Computed values

| crystal | case | functional | remark | log10 of the uptake rate on TiN(100) over that on Si3N4 (150 °C) | log10 of the uptake rate on TiN(100) over that on Si3N4 (250 °C) | log10 of the uptake rate on TiN(100) over that on Si3N4 (350 °C) |
|---|---|---|---|---|---|---|
| bare TiN(100) versus amorphous Si3N4 with 4.3 NH2 and 4.3 NH per nm² | initial uptake of hydridodimethylaluminium with no inhibitor, precursor at 10 Pa | transition-state theory on r2SCAN+rVV10 (no better than guessing on published processes) | this method missed its lab check on sticking probabilities; first steps on ideal surfaces, not a film's selectivity; one patch of a glass that a learned potential made; the slab has a lower form; this approach missed its lab check on selectivity; uptake on Si3N4 may be too high; uptake on TiN(100) may be too high | 0.0 | 0.0 | 0.0 |